DFT results

compound  space group  functional  remark  result
cubic perovskite CsCaBr3  -  DFT-r2SCAN  doubtful  harmonic mean of the directional hole effective masses 1.388 mₑ
Ba2AlTaO6  Fm-3m  SevenNet-0 (machine-learned potential)  -  shear modulus (VRH average) 80.95 GPa; Hill-averaged Young's modulus 206.9 GPa; ν_VRH 0.278; longitudinal wave speed c_L in a polycrystal 5.989 km/s; speed of sound (shear waves, polycrystal) 3.321 km/s; θ_D^el 467.3 K